DFT results

RbIrS2 in R3m, on the lattice of CsIrS2 by r2SCAN (remark: without LO-TO splitting) => highest zone-center phonon 329 cm-1
BaCdMgTe3 in Cmcm by r2SCAN+D3(BJ)-ATM => hole mass (harmonic mean over directions) 0.608 m_e
Si3GeC4 in P-43m by PET-OMAD-S (machine-learned potential) => shear modulus (Hill average) 165.1 GPa, Young's modulus (Hill average) 390.1 GPa, highest zone-centre vibration of the computed cell 802.1 cm⁻¹, energy of mixing from SiC and GeC in the F-43m structure 11.08 meV/atom, Poisson's ratio (Hill average) 0.182, Vickers hardness (empirical estimate) 24.93 GPa
ZnCuPt2 in P4/mmm by TPSS => volume 13.9 Å³/atom
Ba2SeH2 in P-3m1, cell parameters taken from Sr2SeH2 by PBEsol (remark: without LO-TO splitting) => highest zone-center phonon 870 cm-1
MoPt2-type Ni2Cr by PBEsol => formation energy -0.05 eV/atom
LiBSnO4 in I-4 by HSE06 => density 4.268 g/cm³, mean distance to the nearest neighbour 1.614 Å, lattice constant a 4.705 Å, lattice constant c 7.047 Å, mean distance from the Sn site to its 4 nearest neighbours 1.958 Å
Fe2Pt in Cmmm by HISS (remark: doubtful: it relaxed to a cell whose proportions differ from the given one's by over 8%) => magnetic moment 2.28 μB/atom
TiNb5CN5 in P3m1 by PET-OMat-S (machine-learned potential) => volume 11.0 Å³/atom
Al2Be2Si2P5N in P1, -2.4% uniaxial deformation along [100] by PBEsol => lowest optical phonon at the zone centre (negative if imaginary) 115.4 cm⁻¹
ordered TiSe0.5S0.5 in Imma by BEEF-vdW (remark: doubtful: it relaxed to a cell whose proportions differ from the given one's by over 8%) => formation energy -1.19 eV/atom
AuPd2V in P4/mmm, -0.75% uniaxial deformation along [100] by r2SCAN => volume 15.0 Å³/atom
SnAl2ZnN4 in I-4 by HISS => volume 11.6 Å³/atom
Sr2PdZnN in P4/mmm by r2SCAN => density of states within about 0.2 eV of the Fermi level 0.348 states/eV per atom, Drude plasma energy (mean over directions) 3.938 eV, Drude plasma energy (in the basal plane) 3.530 eV, Drude plasma energy (along c) 4.647 eV, resistivity times mean free path, ρλ (mean over directions) 19.89 10⁻¹⁶ Ω m², resistivity times mean free path, ρλ (in the basal plane) 24.34 10⁻¹⁶ Ω m²
SnAu4Mg3 in Im-3m by PBEsol => formation energy -0.45 eV/atom
Li2AlGaSe4 in I-4 by HSE06 => elastic constant C13 34.42 GPa, elastic constant C33 56.55 GPa, elastic constant C44 29.96 GPa, Poisson's ratio (Hill average) 0.287, longitudinal speed of sound in a polycrystal 4.175 km/s, transverse speed of sound in a polycrystal 2.283 km/s